Sn3Ge2Si (P3m1, No. 156) was studied in PET-OMAD-S (machine-learned potential), where its ΔHf equals 0.06 eV atom⁻¹.